DFT results

| compound | symmetry | system | method | remark | result |
|---|---|---|---|---|---|
| monoclinic LaScSi2O7 | C2 | +0.8% equibiaxial strain in (010) | PBE | doubtful | m_h* (harmonic average over directions) 2.649 mₑ |
| rhombohedral GaAlAsSb | R3m | - | PBE+D3(BJ) | - | lowest zone-centre optic mode frequency (negative when imaginary) 52.14 1/cm |